Formula, Symmetry, System, Functional, Remark, Result
AlN(0001) with a 75:25 OH/H2O termination of the top Al atoms, -, "recoil ejection of H from the surface, single recoil event of 6.205 eV, outermost H knocked outward at 0° to the surface normal, 1 H-O bond to the substrate, 1.00 nm² supercell at 0 K", r2SCAN molecular dynamics, -, greatest force pulling the H back 5.69 eV/Å; rise of the H at the greatest force 0.62 Å; angle of its flight from the normal (as the H comes clear) 52 degrees; kinetic energy of its lateral motion (as the H comes clear) 0.43 eV; kinetic energy of the slab (as the H comes clear) 0.14 eV; largest displacement in the slab (as the H comes clear) 0.36 Å
the reaction Ir(C2H4)2(Cp)* → Ir(cyclo[CCHCHCHCH])(C2H4)2* + H* on Ir(111) precovered with 3.7 NH per nm², -, 1.61 nm² cell, optB88-vdW//rev-vdW-DF2, the same calculation in rev-vdW-DF2 missed its lab check on clean surfaces' barriers; the layer has a lower arrangement that the search missed; the layer rearranges into a lower form than its reference; the search may have missed a lower arrangement of the layer, activation barrier from the adsorbed reactant 0.47 eV
"S/NiSi(010) (single adatom, clean surface, Pnma setting with b shortest)", -, -, r2SCAN+rVV10, "probably depends on the cell's size; the thin slab distorts; the surface is metastable, as it has a lower form", distance to the nearest Si atom (at the easiest hop's saddle) 2.18 Å; height above the clean surface's outermost atom (at the easiest hop's saddle) 1.44 Å; Bader charge (at the easiest hop's saddle) -0.98 e; magnitude of its Hirshfeld spin moment (at the easiest hop's saddle) 0.00 μB
gas-phase protolysis TaH2Cp2I + HI → TaHCp2I2 + H2, -, -, transition-state theory with Eckart tunneling on PBE0-D3(BJ)//ωB97X-D3(BJ), the same calculation in ωB97M-V missed its lab check on rates, "log10 of the rate constant in cm³ molecule⁻¹ s⁻¹ (100 °C, high-pressure limit) -17.0; log10 of the rate constant in cm³ molecule⁻¹ s⁻¹ (200 °C, high-pressure limit) -16.1; log10 of the rate constant in cm³ molecule⁻¹ s⁻¹ (300 °C, high-pressure limit) -15.5; log10 of the rate constant in cm³ molecule⁻¹ s⁻¹ (400 °C, high-pressure limit) -15.1"
α-cristobalite SiO2(101) with 4.9 single silanols per nm², -, "O atom (in a molecule with no bond to the surface; bonded to C and Sb; accepting an H bond from O; one of 3 alike) of intact adsorbed Sb(OEt)3, coverage 0.61 per nm²", r2SCAN ΔSCF on r2SCAN+rVV10 geometries, "its lab check passed, but had no case like this; less sure, as electrons probably drifted into a level that the hole pulls down", "core-level O 1s binding energy (from the vacuum level of the adsorbate-free surface, calibrated to one measured line) 537.10 eV; core-level O 1s binding-energy shift (relative to the substrate's own line) -0.87 eV; final-state (screening) part of the O 1s shift (relative to the substrate's own line) -0.75 eV"
hydroxylated monoclinic ZrO2(-111) surface (4.5 bridging OH/nm²), -, "O atom (bonded to O and 3 Zr of the surface) of adsorbed atomic O, surface concentration Γ = 0.75 nm⁻²", HSE06 ΔSCF on r2SCAN+rVV10 geometries, "its lab check passed, but had no case like this; a bond of the surface opens; less sure, as electrons probably drifted into a level that the hole pulls down", "core-level O 1s binding energy (from the vacuum level of the adsorbate-free surface, calibrated to one measured line) 537.00 eV; core-level O 1s binding-energy shift (relative to the substrate's own line) 2.37 eV"
the reaction SiHCl3* → SiCl3* + H* on Si-terminated NiSi2(111) precovered with 15.6 Si per nm², -, 1.15 nm² cell, harmonic transition-state theory on optB88-vdW//rev-vdW-DF2, "the same calculation in rev-vdW-DF2 missed its lab check on clean surfaces' barriers; may be too fast, as any rise to the separated fragments isn't counted", log10 of the forward rate constant in s⁻¹ (200 °C) 4.9; log10 of the forward rate constant in s⁻¹ (300 °C) 6.1; log10 of the forward rate constant in s⁻¹ (400 °C) 7.0; log10 of the reaction probability per collision from the gas (300 °C) -6.2
aqueous cleavage of the Si-O bond of Si(C(CH3)3)(CH3)2-OSiH3 (a cluster model of a silylated oxide or low-k film) by H3PO4, -, "1 M etchant, +3 explicit H2O, direct reaction, no adduct formed", PBE0-D3(BJ)/SMD//B3LYP-D4, this method missed its lab check, "Gibbs energy of the reactant complex relative to the separated reactants (25 °C) 21.5 kJ/mol; Gibbs energy of the transition state relative to the separated reactants (Si-O forms, Si-O breaks and 3 H transfers, 25 °C) 134.0 kJ/mol; Gibbs energy of the product complex relative to the separated reactants (25 °C) 6.2 kJ/mol"
amorphous In-Ga-Zn-O (In:Ga:Zn = 10:1:1), -, "In atom (bonded to 5 O at 2.09 to 2.31 Å), undefected host, quenched structure no. 5", LAK on r2SCAN geometries, "such values missed their lab check, which had only other elements; a learned potential made the glass", quadrupole coupling C_Q of ¹¹⁵In 230 MHz
AlSb (F-43m) with Mg on 6.25% of the Al sites (1.1×10²¹ cm⁻³), -, "periodic array of neutral dopants, at the undoped r2SCAN+rVV10 lattice", r2SCAN, not checked against measurements, mean linear lattice strain if the cell were freed 0.247 %; linear lattice strain per dopant density 2.31 Å³; calculated change in the band gap from the dopants' lattice strain alone 0.010 eV
one Br atom on free-standing graphene with a divacancy, -, -, r2SCAN+rVV10, r2SCAN+rVV10 missed the one such barrier measured; bonds of the sheet break open, energy relative to the free atom (at the transition state for passing through) 0.81 eV; energy relative to ½ Br2 (at the transition state for passing through) 1.97 eV; energy relative to an adatom on the pristine sheet (at the transition state for passing through) 1.55 eV
amorphous In-Ga-Zn-O (In:Ga:Zn = 1:3:6), -, "O atom (bonded to 1 Ga and 3 Zn; 3.83 Å from the defect) at interstitial H (charge +1; as a hydroxyl; nearest metals Zn at 2.3 Å, Zn at 2.4 Å, Zn at 2.5 Å, Ga at 2.8 Å and Zn at 2.8 Å)", r2SCAN, "not checked against measurements; a learned potential made the glass; without the cell's charged background, about 0.2 eV higher per unit of positive charge; with the core hole its sign may differ", initial-state O 1s binding-energy shift (relative to its element's mean in the defect-free film) 0.69 eV; initial-state O 1s binding-energy shift (relative to the same atom without the defect) 0.09 eV
amorphous In-Zn oxide (In:Zn = 5:1), -, "O atom (bonded to 4 In at 2.07 to 2.23 Å), defect-free, quenched sample 4", LAK on r2SCAN geometries, such values missed their lab check; a learned potential made the glass, quadrupole coupling C_Q of ¹⁷O -2.81 MHz
Hf(CH2)(CH3)* dissociation into Hf(CH3)* and CH2* on the Hf/N-terminated HfN(100) surface, -, -, r2SCAN+rVV10//rev-vdW-DF2, the same calculation in rev-vdW-DF2 missed its lab check, activation barrier from the adsorbed reactant 1.67 eV
pristine molybdenum (110) substrate, -, "C atom (bonded to 3 H and Si; one of 3 alike) of intact adsorbed SiMe3(OH), surface concentration Γ = 0.89 nm⁻²", r2SCAN ΔSCF on r2SCAN+rVV10 geometries, "its lab check passed, but had no case like this", "core-level C 1s binding energy (from the Fermi level, calibrated to one measured line) 284.38 eV"
reactant complex of the gas-phase protolysis Hf(N(CH3)2)3Cp + N2H4 → Hf(N(CH3)2)2(NH2NH)Cp + HN(CH3)2, -, multiplicity: singlet, ωB97X-D3(BJ), -, entropy at 298 K and 1 bar relative to the separated reactants -188.1 J/(mol K); total Hirshfeld charge on the first reactant's atoms -0.16 e
Zr–O bond cleavage by HCl in the zirconium silicate cluster model Zr(OSiH3)2(OH)-OSiH3 in aqueous solution, -, "reactants plus 3 explicit H2O, preformed etchant complex conc. 1 M, incoming group attaches to the metal first", ωB97M-V/C-PCM//B3LYP-D4, "this method missed its lab check; includes the metal's uptake of water; the metal may hold too few waters; forms with a further bridge, which can be much lower, were left out", Gibbs energy of the product complex relative to the separated reactants (25 °C) -63.5 kJ/mol
hydrogen interstitial (H_i) in the vicinity of the monolayer MoS2/a-SiO2 interface, -, "ML MoS2, d = 0.4 Å from interface 2, coordinated by 1 O for q = +1 and by 1 S for q = -1", HISS, one site in one model; the same calculation in HSE06 missed its lab check, transition level above valence band of monolayer MoS2 (+1/-1) 2.04 eV
clean α-Al2O3(1-102) surface, -, "ordered monolayer of the amine C10H6F17N (R-NH2 → RNH2*, R = 1H,1H,2H,2H-perfluorodecyl), coverage 2.74 molecules nm⁻², 2 per surface cell", rev-vdW-DF2, not checked against measurements, "reaction energy per molecule (from the uncoated surface and the gas, negative if favourable) -2.42 eV; reaction energy per area (from the uncoated surface and the gas, negative if favourable) -6.6 eV/nm²"
an extra In atom in amorphous Ni55W45, -, "relaxed from the largest voids, mean over sites", RPBE on r2SCAN geometries, not checked against measurements; a learned potential made the glass, solution energy (against bulk In) 0.88 eV
hexagonal lanthanum oxide, -, "vanadium incorporated on the La sublattice, spin magnetic moments of 0 and 1 μB in charge states +2 and +1, respectively", r2SCAN, this method missed its lab check, transition level above valence band (+2/+1) 2.17 eV; transition level below conduction band (+2/+1) 2.06 eV
pristine tungsten (110) substrate, -, "O atom (bonded to N, and to W of the surface) of intact adsorbed N2O, surface concentration Γ = 0.88 nm⁻²", r2SCAN ΔSCF on r2SCAN+rVV10 geometries, "not checked against measurements; at best metastable, as a reacted form is lower", "core-level O 1s binding-energy shift (relative to O bonded to N in gaseous N2O, after adding the adsorbate-free surface's work function) -6.27 eV; initial-state part of the O 1s shift (relative to O bonded to N in gaseous N2O, after adding the adsorbate-free surface's work function) -1.10 eV; final-state (screening) part of the O 1s shift (relative to O bonded to N in gaseous N2O, after adding the adsorbate-free surface's work function) -5.17 eV"
"thermal (plasma-free) ALD of Rh on Rh(100), Rh(CH2CHCH2)3 + O3 chemistry", -, "doses: 10 Pa for 2 s then 100 Pa for 10 s, with 5 s purges", a mean-field microkinetic model on RPBE//rev-vdW-DF2 (worse than guessing on published processes), "this model missed its lab check; the precursor already loosens a ligand as it lands; the model has no sink for the precursor's carbon, so any that stays limits growth; saturation is unsure, as dense layers rebuild the surface; self-limited growth", net Rh growth per cycle (100 °C) 1.1 atoms/nm²; net Rh growth per cycle (200 °C) 1.7 atoms/nm²; net Rh growth per cycle (300 °C) 1.4 atoms/nm²
"indium zinc oxide (amorphous, 1 In per 1 Zn)", -, "In atom (neighbours O at 2.10, 2.15, 2.18, 2.24 and 2.62 Å; H at 1.82 Å; nearest metal In at 3.26 Å; 1.82 Å from the defect) at an O vacancy holding one H (charge -1; as H on metal; the missing O was bonded to 1 In and 3 Zn; nearest metals Zn at 2.2 Å, Zn at 2.2 Å, Zn at 2.2 Å, In at 2.3 Å and Zn at 2.7 Å)", LAK ΔSCF on r2SCAN geometries, "not checked against measurements; a learned potential made the glass; it may ionize in a larger cell; metals trap two of the electrons, and in HSE06 such forms are almost never as stable as charge +1; without the cell's charged background, about 0.2 eV higher per unit of positive charge", core-level In 3d binding-energy shift (relative to its element's mean in the defect-free film) -0.04 eV
hexagonal 2H-WSe2 (P63/mmc) with Se sites 2.08% occupied by Br (6.7×10²⁰ dopants/cm³), -, "periodically doped bulk layered solid, neutral dopants, cell held at the pristine r2SCAN+rVV10 size and shape, no spin-orbit interaction", r2SCAN on r2SCAN+rVV10 geometries, the same calculation in HSE06 missed its lab check; the sampled k-points may miss some valleys, optical effective mass of the electrons 0.647 m_e; unscreened plasma energy 1.20 eV
[Ce(C4H5O6)(H2O)6]3+ = [Ce(C4H4O6)(H2O)6]2+ + H+ (aqueous), -, "ligand, in any protonation state: L-tartrate", r2SCAN-D4/SMD//B3LYP-D4 with no outer waters and a literature proton hydration energy, the same calculation in ωB97M-V/SMD missed its lab check; the method's mean absolute error on like measurements is 4.0 log units, pKa at 25 °C -4.9
reactant complex (RC) for the abstraction Ta(CH3)3Cl2(g) + CH3(g) → Ta(CH2)(CH3)2Cl2(g) + CH4(g), -, spin doublet, PBE0-D3(BJ)//ωB97X-D3(BJ), not checked against measurements, enthalpy at 298 K relative to the separated reactants -0.3 kJ/mol
Si3≡Si• dangling bond near the HfSiO4/Si(001) interface, -, "0.6 Å into the Si from interface 1, the upper (001) face of Si against HfSiO4, total charge +1, reaction: Si-H + H in a bond of the channel → bare Si + H2", HISS, one path at one site in one model; the H2 is bound to the site; the same calculation in HSE06 missed its lab check, reverse barrier 0.58 eV
barium titanate (BaTiO3), "P4mm, tetragonal", "tetragonal perovskite structure, tensile loading in the [111] direction, all other stress components relaxed", r2SCAN, "this method missed its lab check; in r2SCAN the structure is unstable, or nearly so, even before it's strained; the structure may change to another form before the highest stress; earlier instabilities weren't tested", ideal tensile strength (first peak of the true stress) 12.8 GPa
"indium zinc oxide (amorphous, 1 In per 2 Zn)", -, "O atom (bonded to 3 In and 1 Zn at 1.96 to 2.59 Å), undefected host, quenched structure no. 4", r2SCAN with semicore states, such values missed their lab check; a learned potential made the glass, quadrupole coupling C_Q of ¹⁷O 2.38 MHz
amorphous In-Zn oxide (In:Zn = 2:1), -, "O atom (bonded to 2 In and 2 Zn at 2.02 to 2.20 Å), defect-free, quenched sample 3", r2SCAN with semicore states, such values missed their lab check; a learned potential made the glass, quadrupole coupling C_Q of ¹⁷O -3.02 MHz
4H-silicon carbide, -, "nearest-neighbor Ga(Si)–Cl(C) pair, 4H polytype, charge +1, spin 1/2, on the hexagonal site of C and the hexagonal site of Si, about Cs symmetry, nucleus: Si with 4 C at 1.89 to 1.91 Å and 1 Si at 2.63 Å, 2.63 Å from the atom with the most spin", DD-PBE0 on HSE06 geometries, the isotropic part lacks core polarization, isotropic ²⁹Si hyperfine coupling a 4.60 MHz; axial ²⁹Si hyperfine coupling b (A∥ = a + 2b) -1.32 MHz